Formula, Symmetry, Method, Bulk modulus B [GPa]
Sr6BiFe(BO3)6, R-3, r2SCAN+U, 84